First-principles data

crystal; space group; theory; result
orthorhombic GaLaSr; Pnma, No. 62; r²SCAN; "single-crystal elastic constant C44 21.1 GPa; single-crystal elastic constant C55 23.1 GPa; single-crystal elastic constant C66 24.6 GPa"
hexagonal AsCaCu; P-6m2, No. 187; r²SCAN; incompressibility 71 GPa
rhombohedral F3O3Te2; R-3, No. 148; r2SCAN+rVV10; electron band mass 1.70 mₑ
MnNi14Al; P4/mmm; r²SCAN; "ω_p 5.07 eV; root-mean-square Fermi velocity 2.96 ×10⁵ m/s; ρ_0λ product 8.75 ×10⁻¹⁶ Ω m²; lowest plasma frequency ω_p 4.91 eV; largest intraband plasma frequency 5.14 eV; best-axis ρλ 8.24 ×10⁻¹⁶ Ω m²"
Zr3TiS8; R-3m; r2SCAN+rVV10; "m_e* in the ab plane 0.58 mₑ; c-axis electron effective mass 1.6 mₑ"
tetragonal As2Pd9Sr; I41/amd, No. 141; r²SCAN; "ω_p 3.02 eV; root-mean-square Fermi velocity 3.61 ×10⁵ m/s; ρ_0λ product 21.8 ×10⁻¹⁶ Ω m²; lowest plasma frequency ω_p 2.26 eV; largest intraband plasma frequency 4.15 eV; best-axis ρλ 12.6 ×10⁻¹⁶ Ω m²"
hexagonal H9Rb3Rh2; P63/mmc, No. 194; r²SCAN; "electron density-of-states effective mass 2.5 mₑ; electron effective density of states (Nc) at room temperature 1e+20 cm⁻³; energy separation between the two lowest conduction bands 0.24 eV; density-of-states mass m_d* for holes 20 mₑ; valence band effective density of states N_v at room temperature 2.3e+21 cm⁻³; energy separation between the two highest valence bands 0.00 eV"
Na2Ge2Se5; Pna21; r2SCAN+rVV10; "hole mass parallel to the c-axis 1.9 mₑ; hole eff. mass (b direction) 1.9 mₑ; effective mass of holes in the a direction 17 mₑ"
orthorhombic AuPtRhSc; Pmmm, No. 47; r²SCAN; ΔE_f -0.84 eV/atom
monoclinic Cl2F4K2Mo; C2/m, No. 12; r2SCAN+U; site-resolved magnetic moment (Mo) 1.06 Bohr magnetons
Sc4GaSnN2; P-6m2; r²SCAN; "Re ε_r at 633 nm wavelength -1.1; ε″(633 nm) 14"
orthorhombic As4Ba3Ge; Pnma, No. 62; r2SCAN+rVV10; energy separation between the two highest valence bands 0.00 eV